Calculated properties

α-Bi₂SeO₅
functional: r²SCAN+D3(BJ)
first-shell O bond distance (max.): 2.441 angstrom

wolframite WNiO₄, +2% biaxial strain in the (010) plane
functional: DFT (r2SCAN)
first-shell O bond distance (max.): 2.116 angstrom
ε⊥ (normal to the (010) plane): -1.767 %